{"compound": "elementary step CH₃CH₂I* ⟶ C₂H₅* + I* on a Ru(0001) surface precovered with 4-isopropyltoluene at 0.6 nm⁻²", "system": "1.59 nm² cell, cymene: p-cymene", "method": "RPBE//rev-vdW-DF2", "remark": "not checked against measurements", "reaction energy with each species adsorbed separately [eV]": -1.27}